Calculated properties

With HSE, we obtain for Zr3WSi2 [Fmm2] a formation energy from the elements of -0.7 eV/atom.

With GGA-PBEsol, we obtain for tetragonal Ni2HfSi2 [I4/mmm] (+2% uniaxial strain along [001], other dimensions held) a product of resistivity and electron mean free path along the c direction of 7.196 10⁻¹⁶ Ω m², an E_strain of 4.729 meV/atom and a tension-positive uniaxial stress of 5.639 GPa.

With LDA, we obtain for orthorhombic ZnNiVTi3 [Imm2] an average DOS within approximately ±0.4 eV of the Fermi level of 1.054 states/eV per atom.

Calculations on cubic GaCo7 [Fm-3m] with LDA yield an average DOS within approximately ±0.2 eV of the Fermi level of 1.577 states/eV per atom, a degree of spin polarisation around EF of -65.62 % and a maximum spin magnetic moment on a single atom of 1.436 Bohr magnetons.

With GGA-PBEsol, we obtain for rhombohedral CdIr2Ba [R-3m] a formation energy from the elements of 0.0 eV/atom.

With LDA, we obtain for orthorhombic HgCu2SiS4 [Pmn21] a calculated Eg of 0.8 eV.

With r²SCAN, we obtain for tetragonal Ba2SbBr [P4/mmm] (on the lattice of Sr2SbBr) (remark: without LO-TO splitting) a highest phonon wavenumber at q = 0 (without LO–TO splitting) of 155 cm-1.

With rSCAN, we obtain for Cs2YSbTe4 [P2/m] (remark: doubtful: it includes the strain energy of another functional's geometry) a formation energy from the elements of -1.1 eV/atom.

Calculations on tetragonal NiHfSi [P4/nmm] with r²SCAN yield a formation energy from the elements of -0.9 eV/atom.

Calculations on Pb5Se7 [C2/m] with HSE yield a calculated Eg of 0.0 eV.

Calculations on monoclinic ordered LiInSe0.5S1.5 [C2] with r2SCAN+D4 (remark: doubtful: it includes the strain energy of another functional's geometry) yield a formation energy from the elements of -1.2 eV/atom.

Calculations on hexagonal GaRh3CaGe [P-6m2] with HSE yield an average DOS within approximately ±0.2 eV of the Fermi level of 0.401 states/eV per atom, a VRH shear modulus G of 73.68 GPa, a VRH Young's modulus of 189.0 GPa, an elastic constant C11 of 216.4 GPa, an elastic constant C12 of 71.38 GPa and an elastic constant C13 of 120.5 GPa.

Calculations on rhombohedral ordered Mg0.2Cd0.8Te [R3m] (+0.75% uniaxial strain along [1-100]) with r²SCAN yield a V/N of 35 A^3/atom.

Calculations on monoclinic ordered CsAu3Se1.5S0.5 [Cm] with GGA-PBEsol yield a formation energy from the elements of -0.4 eV/atom.

With PET-OMat-S+D3(BJ) (machine-learned potential), we obtain for monoclinic Zn2Rb2OSe2 [C2/m] a V/N of 24 A^3/atom.

Calculations on orthorhombic Mo2W [Fmmm] with GGA-PBEsol yield a formation energy from the elements of 0.0 eV/atom.

With LDA, we obtain for tetragonal PbNiCa [P4/nmm] a V/N of 22 A^3/atom.

With GGA-PBEsol, we obtain for rhombohedral ordered HgS0.25Se0.25Te0.5 [R3m] a V/N of 31 A^3/atom.

With vdW-DF2, we obtain for trigonal TiZrHfBa3O9 [P3m1] (+2% biaxial strain in the (0001) plane) an E_strain of 10.59 meV/atom and an average in-plane normal stress (+ tensile, − compressive) of 5.756 GPa.

Calculations on trigonal W3S5Se [P3m1] with optPBE-vdW yield a hole effective mass (harmonic mean over directions) of 0.899 m0.

Calculations on La2Se3 [R-3c] with GGA-PBEsol yield a V/N of 32 A^3/atom.

With HISS, we obtain for cubic RuMn4Ta [F-43m] (-2% biaxial strain in the (111) plane) a V/N of 12 A^3/atom.

With r²SCAN, we obtain for AcRhH6 [R-3m] (-2% biaxial strain in the (0001) plane) a lowest zone-center optical phonon frequency (negative if imaginary) of 90.50 cm-1.

Calculations on tetragonal Zn2SnCdTe4 [I-4] (+1.5% uniaxial strain along [001]) with GGA-PBEsol yield a calculated Eg of 0.3 eV.